First-principles data

According to r2SCAN+rVV10, a freestanding ZrO2 membrane with (100) faces and 6 cation layers, derived from the cubic Fm-3m polymorph (26 Å² surface cell, 2 H2O added to each of the top and bottom faces) (remark: not checked against measurements) has an energy of the crystal that it was cut from relative to the bulk monoclinic (P21/c) phase of 138.1 meV per cation.

According to r²SCAN, tantalum at an interstitial site in alpha-alumina (spin magnetic moments of 2 and 1 μB in charge states -1 and -2, respectively, metastable in charge state -1) (remark: one charge is never the lowest (negative U); such energies were too low in their lab check) has a vertical emission energy if radiative (electron capture at charge -1) of 0.73 eV, a vertical photoionization energy (electron release from charge -2) of 3.05 eV, a vertical emission energy if radiative (hole capture at charge -2) of 4.10 eV and a vertical photoionization energy (hole release from charge -1) of 6.42 eV.